Simulation summary

Task: estimate the DFT (LDA) result for Sn:Hf₀.₅Zr₀.₅O₂ in the non-polar Pbcn phase, 6.25% Sn on cation sites (epitaxially strained to the (001) plane of the polar phase at 0% biaxial strain, in its own lowest-energy orientation, single Hf₁₅Zr₁₅Sn₂O₆₄ SQS) (remark: not checked against measurements).
Answer: energy relative to the polar o-phase (Pca2_1) film 130.0 meV per formula unit

Task: estimate the DFT (LDA) result for HfO₂:Y (Pca2₁, 6.25% cation-site substitution, 1.56% of O sites vacant for charge balance) (epitaxially strained to the (111) plane of the polar phase at -1% biaxial strain, in its own lowest-energy orientation, single Hf₃₀Y₂O₆₃ SQS) (remark: not checked against measurements).
Answer: energy relative to the polar o-phase (Pca2_1) film -0.2 meV per formula unit

Q: What does DFT-r2SCAN give for tetragonal (P42/nmc) HfO2 with Sn on 6.25% of the cation sites (clamped to the polar phase's (001) plane at 0% biaxial strain, in its own lowest orientation, one quasi-random Hf30Sn2O64 cell) (remark: the same calculation in r2SCAN+rVV10 missed its lab check; the tetragonal cell is distorted, and is tetragonal only on average)?
A: The energy relative to the polar o-phase (Pca2_1) film is 67.1 meV per formula unit.

Q: What does r²SCAN+rVV10 give for tetragonal-phase Hf₀.₅Zr₀.₅O₂ (P42/nmc) with substitutional nitrogen on 3.12% of the anion sublattice and 1.56% of oxygen sites left empty as compensating vacancies (epitaxially strained to the (001) plane of the polar phase at -2% biaxial strain, in its own lowest-energy orientation, single Hf₁₆Zr₁₆O₆₁N₂ SQS) (remark: this method missed its lab check)?
A: The energy relative to the polar o-phase (Pca2_1) film is 20.6 meV per formula unit.